Compound; Symmetry; Case; Theory; Remark; Result
tungsten; Pm-3n; Be impurity; PBEsol on r2SCAN geometries; the same calculation in r2SCAN missed its lab check; activation energy for interstitial diffusion at equilibrium, referenced to the most stable site 2.95 eV
HZO; Pc; Al atom occupying a Hf lattice site paired with a Ti atom occupying a Hf lattice site, polar orthorhombic phase, Hf and Zr in alternate (001) planes, charge -2, spin 1/2, about C1 symmetry, nucleus: O with 1 Hf at 2.00 Å, 1 Zr at 2.10 Å and 1 Ti at 2.13 Å, 2.13 Å from the atom with the most spin; DD-PBE0 on HSE06 geometries; -; "Fermi contact hyperfine coupling a_iso of ¹⁷O 1.07 MHz; A_dip(¹⁷O) (A∥ = A_iso + 2A_dip) -2.03 MHz; ¹⁷O nuclear quadrupole coupling e²Qq/h 1.71 MHz; ∫(ρ↑ − ρ↓) dV over the atom's Voronoi cell 0.020 electrons"
oxygen interstitial (O_i) in the vicinity of the SiO2–4H-SiC(11-20) interface; -; 1.4 Å into the 4H-SiC from interface 1, bonded to 2 Si at charge +2, bonded to 3 Si at charge -2; HSE06; "one site in one model; shallow levels aren't counted; includes a wider rearrangement of the stack; its rebonding leaves an atom further out short of a bond; the defect moves or rebonds away from this site"; "favored charge state with the Fermi energy at the 4H-SiC VBM 1 e; stable charge state at the CBM of 4H-SiC 0.00 e"
amorphous HfO2 on amorphous Al2O3; -; "Hf atom (bonded to 6 O at 2.00 to 2.23 Å; 2.7 Å from the defect's centre; 3.3 Å into the amorphous HfO2 from the interface) at an O vacancy (charge +2; 5.1 Å into the amorphous HfO2 from the interface) in a stack"; PBEsol ΔSCF on HSE06 geometries; "atoms' shifts narrowly missed their lab check; one small model of the interface; includes a wider rearrangement of the stack; the frozen core made Hf's shifts 21% too large in test molecules"; "Hf 4f core-level shift relative to the same atom in the defect-free structure 0.25 eV; initial-state contribution to the Hf 4f core-level shift relative to the same atom without the defect 0.23 eV; core-hole screening contribution to the Hf 4f shift with respect to the same atom in the absence of the defect 0.02 eV"